DFT results

delafossite AgFeO2 in R-3m by r2SCAN with spin–orbit coupling → orbital moment μL of Fe with magnetisation parallel to [1 2 3̄] 0.019 μ_B, m_orb(Fe) for M ∥ a 0.015 μ_B
tetragonal Pt₄RuNi₅ in P4/mmm by r2SCAN with spin–orbit coupling → orbital moment per Ru atom (M ∥ c) 0.009 μ_B, orbital moment μL of Ru with magnetisation parallel to [110] 0.008 μ_B
monoclinic MnTeSe₄ in C2/m by r2SCAN with spin–orbit coupling → local orbital moment on Mn with [1 0 −0.57] as the spin quantisation axis 0.041 μ_B
orthorhombic Au₃Mn in Pmmn by r2SCAN with spin–orbit coupling → m_orb(Mn) for M ∥ b -0.004 μ_B, m_orb(Mn) for M ∥ a -0.001 μ_B
monoclinic TiCrSe₃ in P2₁/m by r2SCAN with spin–orbit coupling → local orbital moment on Ti with [0.63 0 1] as the spin quantisation axis -0.028 μ_B
trigonal Nb₂FeS₄ in P3̄m1 by r2SCAN with spin–orbit coupling → orbital moment per Fe atom (M ∥ c) 0.080 μ_B, m_orb(Fe) for M ∥ a 0.062 μ_B
tetragonal Pt₆FeSc in P4/mmm by r2SCAN with spin–orbit coupling → orbital moment per Fe atom (M ∥ c) 0.070 μ_B, m_orb(Fe) for M ∥ a 0.057 μ_B
Ni8Ir2Ga in C2/m by r2SCAN with spin–orbit coupling → local orbital moment on Ir with [0.30 0 1] as the spin quantisation axis 0.076 μ_B, local orbital moment on Ir with [−0.85 0 1] as the spin quantisation axis 0.105 μ_B